DFT results

DFT (r2SCAN) gives SrCaHfTiO6 (F-43m, #216) (remark: has imaginary modes; without LO-TO splitting) a highest optical phonon frequency at Γ of 884 cm⁻¹.